DFT results

Ca3Cu7Ag2 (space group R-3m)
functional: DFT (r2SCAN)
absorption of a small sphere in water (400 to 700 nm): 32 μm²/μm³
absorption of a small sphere in water (700 to 1350 nm): 2.5 μm²/μm³

Mn₂₃Th₆ (space group Fm3̄m)
functional: DFT (r2SCAN)
absorption of a small sphere in water (400 to 700 nm): 17 μm²/μm³
absorption of a small sphere in water (700 to 1350 nm): 3.9 μm²/μm³

CrCo₃N₄ (space group I4̄2m)
functional: DFT (r2SCAN)
absorption of a small sphere in water (400 to 700 nm): 17 μm²/μm³
absorption of a small sphere in water (700 to 1350 nm): 4.9 μm²/μm³

Ta6W (space group R-3)
functional: DFT (r2SCAN)
absorption of a small sphere in water (400 to 700 nm): 16 μm²/μm³
absorption of a small sphere in water (700 to 1350 nm): 5.2 μm²/μm³

InPtGe (space group C2/m)
functional: DFT (r2SCAN)
absorption of a small sphere in water (400 to 700 nm): 13 μm²/μm³
absorption of a small sphere in water (700 to 1350 nm): 5.1 μm²/μm³

BaCuSe2 (space group P4/nmm)
functional: r²SCAN+rVV10
absorption of a small sphere in water (400 to 700 nm): 9.5 μm²/μm³
absorption of a small sphere in water (700 to 1350 nm): 19 μm²/μm³

Sc5Ti3N8 (space group R-3m)
functional: DFT (r2SCAN)
absorption of a small sphere in water (400 to 700 nm): 11 μm²/μm³
absorption of a small sphere in water (700 to 1350 nm): 27 μm²/μm³

Mo₃Ti (space group P2₁/m)
functional: DFT (r2SCAN)
absorption of a small sphere in water (400 to 700 nm): 10 μm²/μm³
absorption of a small sphere in water (700 to 1350 nm): 3.3 μm²/μm³

ScMgInSn (space group Pmmm)
functional: DFT (r2SCAN)
absorption of a small sphere in water (400 to 700 nm): 16 μm²/μm³
absorption of a small sphere in water (700 to 1350 nm): 4.7 μm²/μm³

ordered Hf₀.₅Ti₀.₅As (space group R3m)
functional: DFT (r2SCAN)
absorption of a small sphere in water (400 to 700 nm): 12 μm²/μm³
absorption of a small sphere in water (700 to 1350 nm): 5.2 μm²/μm³

Mo4GaAlC2 (space group P-6m2)
functional: DFT (r2SCAN)
absorption of a small sphere in water (400 to 700 nm): 13 μm²/μm³
absorption of a small sphere in water (700 to 1350 nm): 4.2 μm²/μm³

Nb₈LiO₁₀ (space group I4₁/amd)
functional: DFT (r2SCAN)
absorption of a small sphere in water (400 to 700 nm): 8.5 μm²/μm³
absorption of a small sphere in water (700 to 1350 nm): 8.8 μm²/μm³

Y2CoCuGe4 (space group Amm2)
functional: DFT (r2SCAN)
absorption of a small sphere in water (400 to 700 nm): 14 μm²/μm³
absorption of a small sphere in water (700 to 1350 nm): 5.6 μm²/μm³

Co5Pt4 (space group I4/mmm)
functional: DFT (r2SCAN)
absorption of a small sphere in water (400 to 700 nm): 13 μm²/μm³
absorption of a small sphere in water (700 to 1350 nm): 3.1 μm²/μm³

PtYbP (space group P6̄m2)
functional: DFT (r2SCAN)
absorption of a small sphere in water (400 to 700 nm): 23 μm²/μm³
absorption of a small sphere in water (700 to 1350 nm): 5.8 μm²/μm³

SnIn₂PdBa (space group I4mm)
functional: DFT (r2SCAN)
absorption of a small sphere in water (400 to 700 nm): 18 μm²/μm³
absorption of a small sphere in water (700 to 1350 nm): 6.8 μm²/μm³

GaZn₄Sr₂Si₃ (space group P4̄m2)
functional: DFT (r2SCAN)
absorption of a small sphere in water (400 to 700 nm): 9.9 μm²/μm³
absorption of a small sphere in water (700 to 1350 nm): 7.5 μm²/μm³

LaPd2As2 (space group I4/mmm)
functional: DFT (r2SCAN)
absorption of a small sphere in water (400 to 700 nm): 19 μm²/μm³
absorption of a small sphere in water (700 to 1350 nm): 6.6 μm²/μm³

Sc2ZrAlO (space group P4/mmm)
functional: DFT (r2SCAN)
absorption of a small sphere in water (400 to 700 nm): 15 μm²/μm³
absorption of a small sphere in water (700 to 1350 nm): 5.6 μm²/μm³

MgNiRhZn (space group F-43m)
functional: DFT (r2SCAN)
absorption of a small sphere in water (400 to 700 nm): 21 μm²/μm³
absorption of a small sphere in water (700 to 1350 nm): 5.6 μm²/μm³

RhZr₂B₆ (space group Pbam)
functional: DFT (r2SCAN)
absorption of a small sphere in water (400 to 700 nm): 13 μm²/μm³
absorption of a small sphere in water (700 to 1350 nm): 5.8 μm²/μm³

ordered RhSn₀.₂₅Si₀.₇₅ (space group Pm)
functional: DFT (r2SCAN)
absorption of a small sphere in water (400 to 700 nm): 10 μm²/μm³
absorption of a small sphere in water (700 to 1350 nm): 5.1 μm²/μm³

Ga₅Au₂Ba (space group C2/m)
functional: DFT (r2SCAN)
absorption of a small sphere in water (400 to 700 nm): 12 μm²/μm³
absorption of a small sphere in water (700 to 1350 nm): 3.7 μm²/μm³

Zn₂Zr₄N (space group Fd3̄m)
functional: DFT (r2SCAN)
absorption of a small sphere in water (400 to 700 nm): 14 μm²/μm³
absorption of a small sphere in water (700 to 1350 nm): 5.0 μm²/μm³

Pd₈TaMg₂ (space group C2/m)
functional: DFT (r2SCAN)
absorption of a small sphere in water (400 to 700 nm): 12 μm²/μm³
absorption of a small sphere in water (700 to 1350 nm): 4.2 μm²/μm³

TiNbPdCu (space group P4mm)
functional: DFT (r2SCAN)
absorption of a small sphere in water (400 to 700 nm): 12 μm²/μm³
absorption of a small sphere in water (700 to 1350 nm): 3.3 μm²/μm³

GaInNi (space group F4̄3m)
functional: DFT (r2SCAN)
absorption of a small sphere in water (400 to 700 nm): 15 μm²/μm³
absorption of a small sphere in water (700 to 1350 nm): 4.7 μm²/μm³

Ga₆PdCa (space group P4/mmm)
functional: DFT (r2SCAN)
absorption of a small sphere in water (400 to 700 nm): 13 μm²/μm³
absorption of a small sphere in water (700 to 1350 nm): 5.2 μm²/μm³

Pd₃RhLa₂P₄ (space group P4̄m2)
functional: DFT (r2SCAN)
absorption of a small sphere in water (400 to 700 nm): 17 μm²/μm³
absorption of a small sphere in water (700 to 1350 nm): 7.8 μm²/μm³

Hf4CuSnC2 (space group P-6m2)
functional: DFT (r2SCAN)
absorption of a small sphere in water (400 to 700 nm): 16 μm²/μm³
absorption of a small sphere in water (700 to 1350 nm): 6.1 μm²/μm³

Zn₂Rh₂Si (space group P4/mbm)
functional: DFT (r2SCAN)
absorption of a small sphere in water (400 to 700 nm): 18 μm²/μm³
absorption of a small sphere in water (700 to 1350 nm): 6.4 μm²/μm³

La₈GeSb₃Te₄ (space group R3̄m)
functional: r²SCAN+rVV10
absorption of a small sphere in water (400 to 700 nm): 11 μm²/μm³
absorption of a small sphere in water (700 to 1350 nm): 9.6 μm²/μm³